Calculated properties

As2O3 (space group Fdd2), sheet, 3 layers
functional: PBE+D3(BJ)
cleaving energy: 0.22 J m-2

β-La(001) slab, 10.3 Å thick
functional: GGA-PBEsol
density of electronic states g(E) within roughly 0.2 eV on either side of the Fermi level: 1.960 states/eV per atom

ordered Ta$_{0.25}$Nb$_{0.75}$(110) slab (space group Fm-3m), 7.0 Å thick
functional: PET-OMAD-S (machine-learned potential)
specific surface energy: 2.19 J m-2

ordered In$_{2}$Te$_{2.5}$S$_{0.5}$ (space group Cm), neutral hydrogen interstitial, supercell of 30 atoms
functional: r²SCAN
greatest distance moved by any host atom: 0.362 Å